Fe5CoNi4 (P4/mmm) by PET-OMat-S (machine-learned potential) => B_0 161 GPa
La2SeF2Cl2 (R-3m) by rVV10 => B_0 44 GPa
Al6N5As (P31m) by MACE-MPA-0 (machine-learned potential) => B_0 169 GPa
Ba3Sr2CaO6 (P-62m) by SevenNet-0 (machine-learned potential) => B_0 72 GPa